{"formula": "BaGa5Si3", "sg": "P4/nmm", "xc": "DFT-r2SCAN", "magnetic moment per atom [Bohr magnetons per atom]": 0.0}
{"formula": "ZnBe2Te3", "sg": "C2", "xc": "r2SCAN+rVV10", "average volume per atom [Å^3/atom]": 24}